Calculated properties

Hg2BeTe3 [Cmc21] / r²SCAN+rVV10 / E_f: -0.25 eV atom⁻¹
SrPd2Zn2 [I4/mmm] / DFT-r2SCAN / E_f: -0.56 eV atom⁻¹